defect chalcopyrite In2ZnTe4 was studied in PBE (remark: doubtful), where its total (electronic + ionic) dielectric constant equals 13.5.
Within revPBE, a thin (11-20)-oriented layer of nickel arsenide (NiAs) (about 7 Å thick, with Mn for the outermost Ni) is found to have a net magnetic moment μ of 0.60 μ_B/atom.